Calculated properties

LiBiF4 (space group I41/a) was studied in SCAN+rVV10 (remark: doubtful: it includes the strain energy of another functional's geometry), where its formation enthalpy equals -2.78 eV per atom.
Within r2SCAN+D3(BJ), monoclinic Ca₂GaGeAs (space group No. 11) (remark: doubtful: it includes the strain energy of another functional's geometry) is found to have a formation enthalpy of -0.82 eV per atom.
tetragonal Y₂Sc₄InGaC₂ (space group No. 139) was studied in vdW-DF2, where its formation enthalpy equals -0.62 eV per atom.
Within r2SCAN, orthorhombic YMoO₃ (space group No. 62) (remark: not the ground state) is found to have a formation enthalpy of -2.78 eV per atom.
rhombohedral HfZr₂NbN₄ (space group No. 166) was studied in TM (remark: doubtful: it includes the strain energy of another functional's geometry), where its formation enthalpy equals -1.69 eV per atom.
A nanosheet of Pt₃S₂Se₄ was studied in PBEsol, where its formation enthalpy equals -0.38 eV per atom.
WRh5 (space group P-62m) was studied in PBEsol, where its formation enthalpy equals -0.20 eV per atom.
Within HSE06, orthorhombic Mg₂Hf₂ZnCd₃ (space group No. 69) (remark: doubtful: it includes the strain energy of another functional's geometry) is found to have a formation enthalpy of -0.03 eV per atom.
B12SbP (space group R3m) was studied in PBEsol, where its formation enthalpy equals -0.11 eV per atom.
Within PET-OMat-S (machine-learned potential), tetragonal Hf₂Zr₃Ti₅Zn₁₀ (space group No. 107) is found to have a formation enthalpy of -0.22 eV per atom.
orthorhombic Sc₂InN₃ (space group No. 63) was studied in r2SCAN, where its formation enthalpy equals -1.40 eV per atom.
Within vdW-DF3-opt1, La3Rh2In2Ga (space group Amm2) is found to have a formation enthalpy of -0.66 eV per atom.
Within PET-OMAD-S (machine-learned potential), cubic MgCd₇Si₄ (space group No. 215) is found to have a formation enthalpy of 0.14 eV per atom.
orthorhombic LaTaN₂O (space group No. 26) was studied in MACE-MPA-0 (machine-learned potential), where its formation enthalpy equals -2.09 eV per atom.
monoclinic Fe₂Au₄Pd₃ (space group No. 12) was studied in PBEsol, where its formation enthalpy equals -0.02 eV per atom.
Within r2SCAN, monoclinic Au₄Ag₂Cd₃ (space group No. 12) is found to have a formation enthalpy of -0.16 eV per atom.
tetragonal BaAg₄As₂ (space group No. 136) was studied in HSE06 (remark: doubtful: it includes the strain energy of another functional's geometry), where its formation enthalpy equals -0.41 eV per atom.
Within r2SCAN+rVV10, hexagonal Ni₅Al (space group No. 189) (remark: doubtful: it includes the strain energy of another functional's geometry) is found to have a formation enthalpy of -0.22 eV per atom.
triclinic La₂Cu₃Pd₃Al (space group No. 1) was studied in r2SCAN, where its formation enthalpy equals -0.53 eV per atom.
orthorhombic Cr₄N (space group No. 43) was studied in LDA (remark: doubtful: it includes the strain energy of another functional's geometry), where its formation enthalpy equals -0.32 eV per atom.
Within LDA, rhombohedral Hf₆TiN₇ (space group No. 166) (remark: doubtful: it includes the strain energy of another functional's geometry) is found to have a formation enthalpy of -2.18 eV per atom.
Within MS0, RhSn4 (space group P4/nbm) (remark: doubtful: it includes the strain energy of another functional's geometry) is found to have a formation enthalpy of -0.32 eV per atom.
rhombohedral Ca₃Ni₇SiGe (space group No. 160) was studied in optB86b-vdW (remark: doubtful: it includes the strain energy of another functional's geometry), where its formation enthalpy equals -0.40 eV per atom.
NbRh (space group P2/m) was studied in OFR2 (remark: doubtful: it includes the strain energy of another functional's geometry), where its formation enthalpy equals -0.41 eV per atom.